Simulation summary

At the r2SCAN level, an intact Si-O bond near the Si4O5N2/Si interface on the (001) face (1.4 Å into the amorphous Si4O5N2 from interface 1, total charge 0, reaction: among the atoms of Si-O + H2O, a step that breaks O-H and forms Si-O and O-H) (remark: one path at one site in one model; a more direct path may be much lower; not checked against measurements) shows an apparent reaction barrier measured from the isolated neutral site and gaseous H2O of 1.58 eV.